DFT results

PtRuTe4 [P2/m, monoclinic] by r2SCAN (remark: the crystal is unstable) => exothermicity of the O2 uptake reaction 3.23 eV per molecule
Cu2IO6 [C2/m] by r2SCAN => theoretical density 5.32 g/cc, E_hull (compound itself excluded from the hull) 108 meV per atom, E_coh 3.25 eV per atom, total DOS at the Fermi energy 0.34 per eV per atom
Sc6Ni16Ge7 [Fm-3m, cubic] by r2SCAN => E_f -0.60 eV per atom
Ti2SnB [P-6m2] by r2SCAN => V/N 16.4 Å³ per atom
Ti5Ga3 [I4/mcm], double counting: fixed, kelvin: 600 by PBEsol+DMFT at 600 K with a fixed double counting, paramagnetic => band gap of the paramagnetic state from DMFT 0.0 eV, DMFT mass enhancement 1/Z 1.3, coefficient of the T-linear electronic heat capacity per formula unit in DMFT 36.7 mJ/(mol K²), largest dynamically screened local magnetic moment along a single axis in the paramagnetic phase (DMFT) 0.4 Bohr magnetons, maximum root-mean-square z component of the instantaneous local moment in DMFT 1.67 Bohr magnetons
Lu3AgN [Pm-3m, cubic] by r2SCAN => V/N 20.0 Å³ per atom
BaHgPb [P-3m1] by r2SCAN => V/N 35.0 Å³ per atom
MnBeP [Pnma, orthorhombic] by r2SCAN => theoretical density 4.41 g/cc, E_hull (compound itself excluded from the hull) 167 meV per atom, E_coh 3.73 eV per atom, total DOS at the Fermi energy 0.30 per eV per atom